Simulation summary

We ran MS-PBEl on tetragonal Na3H2At (space group I4/mmm) and found that its ΔHf is -0.58 eV atom⁻¹.
We ran BLYP on cubic K2TaRuO6 (space group Fm-3m) (remark: not the ground state; doubtful: it includes the strain energy of another functional's geometry) and found that its ΔHf is -2.10 eV atom⁻¹.
We ran PET-OMat-S (machine-learned potential) on Al2B5N6P (space group R3m) (+1.5% biaxial strain in the (0001) plane) and found that its volume per atom is 8.3 Å³ per atom.
When Bi2O2Te (space group I4/mmm) (+0.8% biaxial strain in the (001) plane) is calculated with DFT-HSE06, the volume per atom is 20.3 Å³ per atom.
We ran r²SCAN+D3(BJ)-ATM on rhombohedral NbTi2Se6 (space group R-3) and found that its ΔHf is -1.18 eV atom⁻¹.
When InSnSb (space group P63mc) is calculated with DFT-PBEsol, the volume per atom is 28.9 Å³ per atom.
We ran DFT (LDA) on hexagonal Nb2PbC (space group P63/mmc) (in the unit cell of Nb2GaC) and found that its density of states within about 0.2 eV of the Fermi energy is 0.411 states/eV per atom.
When monoclinic Ba2HgSOBr2 (space group Cm) is calculated with mBEEF, the conduction-band effective mass is 0.73 mₑ.
We ran HISS+SOC on cubic Mo6PtGa (space group Pm-3) (remark: doubtful) and found that its density of states within about 0.2 eV of the Fermi energy is 0.453 states/eV per atom.
We ran DFT-HSE06 on orthorhombic ordered In0.25Al0.75As (space group Amm2) and found that its theoretical band gap is 1.89 eV.
We ran OFR2 on hexagonal Sc2WB6 (space group P6/mmm) and found that its volume per atom is 9.3 Å³ per atom.
We ran DFT-r2SCAN on Lu2InBiO6 (space group R3) and found that its calculated density is 9.066 g/cm3, its avg. NN distance rNN is 2.186 Å, its cell length a is 5.707 Å and its average distance from the In site to its 3 nearest neighbors is 2.171 Å.
When BaSm2O3 (space group P-3m1) is calculated with DFT-r2SCAN, the ΔHf is -2.98 eV atom⁻¹.
We ran mBEEF on hexagonal La2GaAl2Ge (space group P-6m2) ((0001) plane strained biaxially by +1%) and found that its volume per atom is 24.2 Å³ per atom.
When rhombohedral AgNaSn2Cl6 (space group R3) is calculated with DFT-PBEsol (remark: without LO-TO splitting), the highest-frequency Γ mode without LO–TO splitting is 237 cm-1.
When tetragonal MgIrGa (space group I4mm) ((001) plane strained biaxially by +1%) is calculated with DFT-r2SCAN, the density of states within about 0.2 eV of the Fermi energy is 0.396 states/eV per atom, the average electron speed at the Fermi level is 3.437 10⁵ m/s, the strain energy Es is 2.201 meV atom⁻¹ and the average of the two in-plane principal stresses (tension taken as positive) is 2.168 GPa.
When monoclinic Nb2Ru2CN (space group Pm) is calculated with r²SCAN+SOC, the volume per atom is 12.6 Å³ per atom.
When hexagonal LaFBr2 (space group P63/mmc) (+0.75% [11-20] uniaxial strain) is calculated with rVV10 (remark: without LO-TO splitting), the highest-frequency Γ mode without LO–TO splitting is 301 cm-1.
We ran DFT (LDA) on rhombohedral CdZn3STe3 (space group R3m) and found that its theoretical band gap is 0.84 eV.
We ran vdW-DF2 on cubic ordered Ga0.25Al0.75N (space group P-43m) ((001) plane strained biaxially by +0.75%) and found that its strain energy Es is 1.024 meV atom⁻¹ and its average of the two in-plane principal stresses (tension taken as positive) is 2.006 GPa.
We ran optB88-vdW on Pd2AuAgSn (space group P3m1) and found that its ΔHf is -0.18 eV atom⁻¹.
We ran DFT-HSE06 on cubic MgHfIrGa (space group F-43m) and found that its C44 is 83.05 GPa and its Poisson's ratio (Hill) is 0.355.
When Ga2Al2AsSb3 (space group P3m1) (-2% biaxial strain in the (11-20) plane) is calculated with PET-MAD-S 1.6 (machine-learned potential), the lowest optical-branch frequency at the BZ center (negative for an imaginary mode) is 39.89 cm-1.
We ran AM05 on tetragonal CsNaO (space group P4/nmm) and found that its theoretical direct gap Eg,dir is 1.521 eV.